Simulation summary

An O atom (bonded to 1 In, 1 Ga and 2 Zn; 2.95 Å from the defect) at an O vacancy holding two H (charge 0; as two H on metals; the missing O was bonded to 1 In and 2 Ga; nearest metals Ga at 2.0 Å, Ga at 2.0 Å, In at 2.4 Å, Zn at 2.9 Å and Zn at 3.0 Å) in amorphous InGaZnO4 was studied in r²SCAN (remark: such values missed their lab check; a learned potential made the glass), where its C_Q(¹⁷O) equals -2.44 MHz and its electric field gradient asymmetry parameter equals 0.44.